Compound  System  Functional  Remark  Result
a-Ga2O3  Ga atom (with a share of the trapped electrons; neighbours O at 1.88, 1.96 and 2.01 Å; nearest metal Ga at 2.50 Å; 3.27 Å from the defect) at interstitial H (charge -1; as a hydroxyl; nearest metals Ga at 2.4 Å, Ga at 2.4 Å, Ga at 2.5 Å, Ga at 3.0 Å and Ga at 3.2 Å)  r2SCAN  such values missed their lab check; a learned potential made the glass; metals trap two of the electrons; the sign means little, as η is near 1  ⁷¹Ga C_Q -24.3 MHz; electric field gradient asymmetry parameter 0.95
a-In-Ga-O (cation ratio In:Ga = 1:5)  Ga atom (bonded to 5 O; 3.71 Å from the defect) at an O vacancy (charge +2; the missing O was bonded to 1 In and 2 Ga; nearest metals Ga at 2.5 Å, In at 2.7 Å, In at 3.4 Å, Ga at 3.6 Å and Ga at 3.7 Å)  HSE06 on r2SCAN geometries  such values missed their lab check; a learned potential made the glass; includes a lasting rearrangement of the glass; the sign means little, as η is near 1  ⁷¹Ga C_Q 15.8 MHz
amorphous InGaZnO_x (In/Ga/Zn molar ratio 1/3/6)  Ga atom (bonded to 5 O; to 4 O without the defect; 3.46 Å from the defect) at interstitial H (charge -1; as H on metal; nearest metals Zn at 1.7 Å, Zn at 1.9 Å, Zn at 2.0 Å, Zn at 3.1 Å and Zn at 3.4 Å)  LAK on r2SCAN geometries  such values missed their lab check; a learned potential made the glass; usually not the lowest form at this charge; includes a lasting rearrangement of the glass  ⁷¹Ga C_Q -14.3 MHz
amorphous InGaZnO_x (In/Ga/Zn molar ratio 1/4/1)  Ga atom (bonded to 4 O; to 5 O without the defect; 2.78 Å from the defect) at interstitial H (charge -1; as a hydroxyl; nearest metals Ga at 2.4 Å, Ga at 2.4 Å, Ga at 2.5 Å, In at 2.6 Å and Ga at 2.8 Å)  LAK on r2SCAN geometries  such values missed their lab check; a learned potential made the glass; metals trap two of the electrons, and in HSE06 such forms are almost never as stable as charge +1; includes a lasting rearrangement of the glass  ⁷¹Ga C_Q -22.3 MHz
a-In-Ga-O (cation ratio In:Ga = 1:2)  Ga atom (bonded to 4 O; 3.94 Å from the defect) at interstitial H (charge +1; as a hydroxyl; nearest metals Ga at 2.2 Å, Ga at 2.4 Å, Ga at 2.7 Å, Ga at 2.7 Å and Ga at 2.8 Å)  r2SCAN  such values missed their lab check; a learned potential made the glass; includes a lasting rearrangement of the glass  ⁷¹Ga C_Q 21.4 MHz; electric field gradient asymmetry parameter 0.43
a-Ga-Zn-O (cation ratio Ga:Zn = 5:1)  Ga atom (bonded to 4 O; 3.91 Å from the defect) (the higher in coupling of 2 such) at interstitial H (charge -1; as H on metal; nearest metals Ga at 1.6 Å, Ga at 1.7 Å, Ga at 2.8 Å, Ga at 3.0 Å and Ga at 3.1 Å)  LAK on r2SCAN geometries  such values missed their lab check; a learned potential made the glass; usually not the lowest form at this charge  ⁷¹Ga C_Q 23.7 MHz
a-Ga-Zn-O (cation ratio Ga:Zn = 2:1)  Ga atom (bonded to 4 O at 1.83 to 1.90 Å) (the 2nd highest in coupling of 3 such), defect-free, quenched sample 6  LAK on r2SCAN geometries  such values missed their lab check; a learned potential made the glass  ⁷¹Ga C_Q 12.6 MHz
amorphous InGaZnO_x (In/Ga/Zn molar ratio 1/2/1)  Ga atom (bonded to 5 O; 2.77 Å from the defect) (the higher in coupling of 2 such) at interstitial H (charge +1; as a hydroxyl; nearest metals Ga at 2.3 Å, In at 2.6 Å, Ga at 2.8 Å, Ga at 2.8 Å and Ga at 2.9 Å)  HSE06 on r2SCAN geometries  such values missed their lab check; a learned potential made the glass  ⁷¹Ga C_Q -20.9 MHz
a-Ga-Zn-O (cation ratio Ga:Zn = 1:1)  Ga atom (bonded to 4 O; 3.86 Å from the defect) at an O vacancy holding one H (charge +1; as H on metal; the missing O was bonded to 2 Ga and 2 Zn; nearest metals Ga at 1.8 Å, Ga at 2.1 Å, Zn at 2.4 Å, Zn at 2.4 Å and Zn at 3.5 Å)  HSE06 on r2SCAN geometries  such values missed their lab check; a learned potential made the glass  ⁷¹Ga C_Q -24.9 MHz
amorphous InGaZnO_x (In/Ga/Zn molar ratio 2/3/1)  Ga atom (bonded to 4 O; 3.30 Å from the defect) at interstitial H (charge -1; as a hydroxyl; nearest metals Ga at 2.3 Å, In at 2.7 Å, In at 2.8 Å, In at 3.1 Å and Ga at 3.2 Å)  LAK on r2SCAN geometries  such values missed their lab check; a learned potential made the glass; it may ionize in a larger cell; metals trap two of the electrons, and in HSE06 such forms are almost never as stable as charge +1  ⁷¹Ga C_Q 18.9 MHz